When NbKS₂ (space group P6₃/mmc) (carriers: electrons) is calculated with a model fitted to full electron-phonon transport (PBEsol, on bands fitted to HSE06's), the maximum n-type power factor (direction-averaged, from a model fitted to full matrix elements) is 27 μW/(cm K²).
When 2H ε-GaSe (carriers: electrons) is calculated with a model fitted to full electron-phonon transport (PBEsol, on bands fitted to HSE06's), the maximum n-type power factor (direction-averaged, from a model fitted to full matrix elements) is 7.3 μW/(cm K²).